r²SCAN gives Pb₂ZrNbO₆ (R3m) a ρ_calc of 8.200 g/cm3, a mean nearest-neighbour distance of 2.136 angstrom, an a-axis lattice constant of 5.813 angstrom, a c-axis length of 14.42 angstrom and a smallest separation between any lead atom and another atom of 2.565 angstrom.
PBEsol predicts that SrPd₅ (P6/mmm) has a ρ_calc of 9.468 g/cm3, a mean nearest-neighbour distance of 2.747 angstrom, an a-axis lattice constant of 5.356 angstrom, a c-axis length of 4.375 angstrom and an average distance from the Pd site to its first coordination shell of 2.678 angstrom. In the lab, it shows a density of 9.266 g/cm³ (Cu5Ca type) and a = 5.411, c = 4.416 Å (Cu5Ca type, X-ray diffraction).
PBE gives In3P2Sb (P3m1) a ρ_calc of 4.936 g/cm3, a mean nearest-neighbour distance of 2.624 angstrom, an a-axis lattice constant of 4.368 angstrom, a c-axis length of 10.75 angstrom and a mean In-site bond distance (CN = 4) of 2.683 angstrom.
PBEsol gives SnPbSi (Cm) a ρ_calc of 6.317 g/cm3, a mean nearest-neighbour distance of 2.548 angstrom, an a-axis lattice constant of 14.67 angstrom, a lattice parameter b of 4.408 angstrom, a c-axis length of 6.360 angstrom and a lattice angle β of the conventional cell of 115.2 degrees.